{"compound": "a single Cr adatom at a close-packed step of Ag(100)", "method": "RPBE", "remark": "the same calculation in r2SCAN+rVV10 missed its lab check on barriers", "terrace hopping barrier, upper terrace [eV]": 0.418, "energy barrier for hops parallel to the step, at its lower edge [eV]": 0.270, "activation energy for hopping down over the step edge, starting at the upper edge [eV]": 0.569, "Schwoebel barrier for hopping over the step edge (descent saddle less terrace saddle) [eV]": 0.188, "exchange barrier for interlayer transport down the step, measured from the upper-edge site [eV]": 0.296, "Ehrlich–Schwoebel barrier for exchange (step-descent saddle energy minus terrace saddle energy) [eV]": -0.084}